First-principles data

Within RPBE//rev-vdW-DF2, H2 on Si-terminated tetragonal WSi2(112) in the presence of preadsorbed nitrogen (9.6 × 10¹⁴ atoms/cm²) (1.24 nm² surface supercell) (remark: the same calculation in rev-vdW-DF2 missed its lab check on clean surfaces; the surface itself rearranges; the layer rearranges into a lower form than its reference; may include a further rebuilding of the surface) is found to have an adsorption energy (negative if bound) of 0.04 eV and a change in adsorption energy from the clean surface (positive if weaker) of 0.02 eV. a free-standing (001) slab of tetragonal (P42/nmc) HfO2 with 2 cation layers (2 adsorbed H2O per face per 25 Å² surface unit cell, indices based on a 3.6 × 3.6 × 5.2 Å unit cell) was studied in HSE06 on r2SCAN+rVV10 geometries (remark: the same calculation in r2SCAN+rVV10 missed its lab check; it may have no barrier to the lower form; the bare film was held to its symmetry; only metastable), where its energy change from the bare film (per H2O taken up, negative if favorable) equals -0.853 eV.